[a mean-field microkinetic model on optB88-vdW//rev-vdW-DF2 (worse than guessing on published processes)] thermal ALD of Ni on Ni(111) using Ni(acac)2 and Zn(C2H5)2, doses: 10 Pa for 2 s then 100 Pa for 10 s, with 5 s purges, acac: acetylacetonate (remark: this model missed its lab check; the model has no sink for the precursor's carbon, so any that stays limits growth; no growth of Ni, with solid C favoured; that may be false, as this functional puts deposition too far uphill): net Ni growth per cycle at 200 °C = 0.00 atoms/nm², net Ni growth per cycle at 300 °C = 0.00 atoms/nm², net Ni growth per cycle at 400 °C = 0.0085 atoms/nm²
[a mean-field microkinetic model on RPBE//rev-vdW-DF2 (worse than guessing on published processes)] thermal ALD of NiSi on Ni/Si-terminated NiSi(111) from Ni(dmap)2, then Si3H8, doses: 10 Pa for 2 s then 100 Pa for 10 s, with 5 s purges, dmap: 1-dimethylamino-2-propoxide (remark: this model missed its lab check; the precursor already loosens a ligand as it lands; the model has no sink for the precursor's carbon, so any that stays limits growth; saturation is unsure, as dense layers rebuild the surface; no growth of NiSi, with solid SiO2 favoured; that may be false, as this functional puts deposition too far uphill): net Ni growth per cycle at 300 °C = 0.00 atoms/nm², net Si growth per cycle at 300 °C = 0.00 atoms/nm², net Ni growth per cycle at 400 °C = 0.010 atoms/nm², net Si growth per cycle at 400 °C = 0.021 atoms/nm²